Computed values

| crystal | case | method | remark | specific resistance added to the clean boundary's [fΩ m²] | specific resistance [fΩ m²] | mean electron reflection probability [%] | Landauer conductance per area [×10¹⁵ S/m²] |
|---|---|---|---|---|---|---|---|
| N at the Σ5 (310)[001] symmetric tilt grain boundary in bcc Mo | interstitial, 6.37 solute atoms/nm² | PBEsol + Landauer transport | the same calculation in r2SCAN missed its lab check on pure metals' clean boundaries | 0.369 | 1.01 | 56.0 | 0.5567 |